DFT results

Co(CO)$_2$(NO)* → Co(CO)$_2$* + NO* on Co/Si-terminated CoSi$_2$(110) by harmonic transition-state theory on optB88-vdW//rev-vdW-DF2 (remark: the same calculation in rev-vdW-DF2 missed its lab check on barriers) -> log10(k$_f$/s⁻¹) at 200 °C 6.9, log10(k$_f$/s⁻¹) at 300 °C 8.2, log10(k$_f$/s⁻¹) at 400 °C 9.0
MoO$_2$I$_2$* → MoO$_2$I* + I* on Mo(321) already carrying 7.2 × 10¹⁴ CH$_3$/cm², 1.11 nm² cell by harmonic transition-state theory on r²SCAN+rVV10//rev-vdW-DF2 (remark: the same calculation in rev-vdW-DF2 missed its lab check on clean surfaces' barriers; the layer rearranges into a higher form than its reference, and a lower one may exist; the search may have missed a lower arrangement of the layer; no saddle, and the path may rise further; may be too fast, as any rise to the separated fragments isn't counted) -> log10(k$_f$/s⁻¹) at 200 °C 6.0, log10(k$_f$/s⁻¹) at 300 °C 7.1, log10(k$_f$/s⁻¹) at 400 °C 7.9, log10 of the reactive sticking probability at 300 °C, assuming no blocking by the layer 0.0
the reaction IrH(PF3)4* → Ir(PF3)4* + H* on Ir(111) precovered with 5.0 P per nm², 1.61 nm² cell by harmonic transition-state theory on RPBE//rev-vdW-DF2 (remark: the reactant is unbound in this method, so this means little) -> log10(k$_f$/s⁻¹) at 200 °C -3.0, log10(k$_f$/s⁻¹) at 300 °C 0.0, log10(k$_f$/s⁻¹) at 400 °C 2.1
reaction Rh(hfac)(CO)2* → Rh(hfac)(CO)* + CO* on Rh(211) precovered with 5.6 CH3 per nm², 1.78 nm² cell, hfac: hexafluoroacetylacetonate by harmonic transition-state theory on optB88-vdW//rev-vdW-DF2 (remark: the same calculation in rev-vdW-DF2 missed its lab check on clean surfaces' barriers; may be too fast, as any rise to the separated fragments isn't counted) -> log10(k$_f$/s⁻¹) at 200 °C 7.5, log10(k$_f$/s⁻¹) at 300 °C 8.2, log10(k$_f$/s⁻¹) at 400 °C 8.7, log10 of the reactive sticking probability at 300 °C, assuming no blocking by the layer 0.0
the reaction SiH3SiH2SiH2* → SiH3SiH2* + SiH2* on Sc/Si-terminated ScSi(010) (axes c < a < b) by harmonic transition-state theory on r²SCAN+rVV10//rev-vdW-DF2 (remark: the same calculation in rev-vdW-DF2 missed its lab check on barriers; an adsorbate has partly split) -> log10(k$_f$/s⁻¹) at 200 °C 5.5, log10(k$_f$/s⁻¹) at 300 °C 6.9, log10(k$_f$/s⁻¹) at 400 °C 7.8
reaction Pt(CH3)2(cod)* → Pt(CH3)(cod)* + CH3* on Pt(111), cod: 1,5-cyclooctadiene by harmonic transition-state theory on RPBE//rev-vdW-DF2 (remark: it probably has a faster way to split; the reactant is unbound in this method, so this means little) -> log10(k$_f$/s⁻¹) at 200 °C 6.9, log10(k$_f$/s⁻¹) at 300 °C 8.0, log10(k$_f$/s⁻¹) at 400 °C 8.8
Ta(CH$_3$)$_3$Cl$_2$(ads) → Ta(CH$_3$)$_3$Cl(ads) + Cl(ads) on Al$_3$Ta(110) (Al termination, Al precoverage 17.2 nm⁻²), 1.4 nm² cell by harmonic transition-state theory on rev-vdW-DF2 (remark: this method missed its lab check on clean surfaces' barriers; may be too fast, as any rise to the separated fragments isn't counted) -> log10(k$_f$/s⁻¹) at 200 °C 9.3, log10(k$_f$/s⁻¹) at 300 °C 9.9, log10(k$_f$/s⁻¹) at 400 °C 10.3, log10 of the probability of reaction per surface impingement from the gas at 300 °C -3.3
reaction TaHCp2* → TaCp2* + H* on N-terminated ε-TaN(10-11) by harmonic transition-state theory on r²SCAN+rVV10//rev-vdW-DF2 (remark: the same calculation in rev-vdW-DF2 missed its lab check on barriers; an adsorbate's ring lies on the surface, and has nearly left its metal) -> log10(k$_f$/s⁻¹) at 200 °C 8.4, log10(k$_f$/s⁻¹) at 300 °C 9.3, log10(k$_f$/s⁻¹) at 400 °C 9.9
the reaction MoF5* + SiH3* → MoF4* + SiH3F* on Si-terminated Mo5Si3(110) by harmonic transition-state theory on RPBE//rev-vdW-DF2 -> log10 of the forward rate constant in s⁻¹ at 200 °C, per site at unit coverages -2.8, log10 of the forward rate constant in s⁻¹ at 300 °C, per site at unit coverages 0.0, log10 of the forward rate constant in s⁻¹ at 400 °C, per site at unit coverages 2.1, common logarithm of the rate constant of the back reaction in s⁻¹ per site, at 300 °C and unit coverages -2.6
decomposition of CoH(PF$_3$)$_4$* to Co(PF$_3$)$_4$* + H* over Co/Si-terminated CoSi(100) in the presence of preadsorbed atomic iodine (3.8 atoms/nm²), 1.56 nm² cell by harmonic transition-state theory on RPBE//rev-vdW-DF2 (remark: the search may have missed a lower arrangement of the layer; may be too fast, as any rise to the separated fragments isn't counted; the reactant is unbound in this method, so this means little) -> log10(k$_f$/s⁻¹) at 200 °C -1.4, log10(k$_f$/s⁻¹) at 300 °C 1.0, log10(k$_f$/s⁻¹) at 400 °C 2.7
reaction HF* → F* + H* on Al-terminated RuAl(100) precovered with 14.9 F per nm², 1.07 nm² cell by harmonic transition-state theory on optB88-vdW//rev-vdW-DF2 (remark: the same calculation in rev-vdW-DF2 missed its lab check on clean surfaces' barriers; the surface itself rearranges; the layer rearranges into a higher form than its reference, and a lower one may exist) -> log10(k$_f$/s⁻¹) at 200 °C 4.5, log10(k$_f$/s⁻¹) at 300 °C 5.7, log10(k$_f$/s⁻¹) at 400 °C 6.5, common logarithm of the rate constant of the back reaction in s⁻¹ per site, at 300 °C and unit coverages -2.6, log10 of the reactive sticking probability at 300 °C, assuming no blocking by the layer -6.0
the reaction SiF3I* → SiF3* + I* on Si-terminated HfSi(210) (axes b < c < a) by harmonic transition-state theory on RPBE//rev-vdW-DF2 -> log10(k$_f$/s⁻¹) at 200 °C 8.4, log10(k$_f$/s⁻¹) at 300 °C 9.0, log10(k$_f$/s⁻¹) at 400 °C 9.5, common logarithm of the rate constant of the back reaction in s⁻¹ per site, at 300 °C and unit coverages -0.4, log10 of the probability of reaction per surface impingement from the gas at 300 °C -7.0
reaction AlFI* → AlF* + I* on Al-terminated D023-ZrAl$_3$(110) by harmonic transition-state theory on RPBE//rev-vdW-DF2 -> log10(k$_f$/s⁻¹) at 200 °C 11.5, log10(k$_f$/s⁻¹) at 300 °C 11.7, log10(k$_f$/s⁻¹) at 400 °C 11.9, common logarithm of the rate constant of the back reaction in s⁻¹ per site, at 300 °C and unit coverages 11.0
reaction Ru(C6H6)(tmm)* → Ru(CH2C(CH)CH2)(C6H6)* + H* on Ru(0001) precovered with 7.5 CO per nm², 1.59 nm² cell, tmm: trimethylenemethane by harmonic transition-state theory on r²SCAN+rVV10//rev-vdW-DF2 (remark: the same calculation in rev-vdW-DF2 missed its lab check on clean surfaces' barriers; may be too fast, as any rise to the separated fragments isn't counted) -> log10(k$_f$/s⁻¹) at 200 °C 10.1, log10(k$_f$/s⁻¹) at 300 °C 10.6, log10(k$_f$/s⁻¹) at 400 °C 11.0
the reaction MoOCl3* → MoOCl2* + Cl* on Si-terminated Mo3Si(110) precovered with 17.7 Si per nm², 1.35 nm² cell by harmonic transition-state theory on RPBE//rev-vdW-DF2 (remark: the surface itself rearranges; an adsorbed state may be short-lived; the layer rearranges into a higher form than its reference, and a lower one may exist; the search may have missed a lower arrangement of the layer; only an estimate, as no saddle converged) -> log10(k$_f$/s⁻¹) at 200 °C 10.5, log10(k$_f$/s⁻¹) at 300 °C 10.8, log10(k$_f$/s⁻¹) at 400 °C 11.1
the reaction OH* → H* + O* on Hf/N-terminated HfN(100) by harmonic transition-state theory on optB88-vdW//rev-vdW-DF2 (remark: the same calculation in rev-vdW-DF2 missed its lab check on barriers; the barrier may be too low, as DFT didn't follow the whole path) -> log10(k$_f$/s⁻¹) at 200 °C -3.5, log10(k$_f$/s⁻¹) at 300 °C -0.9, log10(k$_f$/s⁻¹) at 400 °C 0.9, common logarithm of the rate constant of the back reaction in s⁻¹ per site, at 300 °C and unit coverages -1.0